Computed values

Sr$_{2}$PbTiO$_{6}$ [P4mm] by DFT (PBE) => calculated smallest direct gap 1.510 eV